Simulation summary

low-density a-InGaZnO₄ model with ρ = 5.53 g·cm⁻³, In atom (bonded to 4 O; 2.90 Å from the defect) at an O vacancy holding one H (charge +1; as H on metal; the missing O was bonded to 3 In and 1 Zn; nearest metals In at 1.8 Å, In at 2.5 Å, In at 2.8 Å, In at 2.9 Å and Zn at 3.0 Å)
functional: DFT-r2SCAN
remark: such values missed their lab check, which had only other elements; a learned potential made the glass
¹¹⁵In quadrupolar coupling constant C_Q: 187 MHz
quadrupolar asymmetry parameter η_Q: 0.24